Simulation summary

formula	symmetry	functional	calculated direct band gap [eV]
AlPS4	I-4	PBE0@PBE	4.585